DFT results

r2SCAN+rVV10 run on rhombohedral CsLaTe2 (R-3m, rhombohedral) finished: bulk modulus K = 28 GPa